GGA-PBEsol predicts that In_Mo in MAX-phase Mo₂GaC (1 in every 16 substituted) has a substitutional energy of 2.6 eV. HSE gives Pd_Ru in intermetallic Mg₂RuPt₉ (P4/mmm, No. 123) (1 in every 4 substituted) (remark: doubtful) a substitutional energy of -0.4 eV. HSE06+D3(BJ) predicts that In_Sn (site 1 of 4) in ordered SnS₀.₅Se₁.₅ (P3m1, No. 156) (1 in every 12 substituted) (remark: doubtful: it includes the strain energy of another functional's geometry) has a substitutional energy of 0.7 eV. HSE predicts that Mn_Cr (site 2 of 2) in chromium tungsten molybdenum carbide (Cr₂WMoC₄) (Pmm2, No. 25) (1 in every 8 substituted) (remark: doubtful: it includes the strain energy of another functional's geometry) has a substitutional energy of 1.1 eV. LDA predicts that O_F (2-fold site) in calcium silver fluoride (CaAg₅F₈) (I-4, No. 82) (1 in every 16 substituted) (remark: doubtful: it includes the strain energy of another functional's geometry) has a substitutional energy of 1.5 eV. r2SCAN-L gives Mg_Nb in A15 Nb₃Te (1 in every 24 substituted) (remark: doubtful: it includes the strain energy of another functional's geometry) a substitutional energy of 1.4 eV. GGA-PBEsol gives Li_Ca in intermetallic Ca₂RuZn₃ (R-3m, No. 166) (1 in every 8 substituted) a substitutional energy of 0.2 eV. PET-MAD-S 1.6 (machine-learned potential) gives Zn_Al in intermetallic Nb₆PtAl (Pm-3, No. 200) (1 in every 4 substituted) a substitutional energy of 0.9 eV.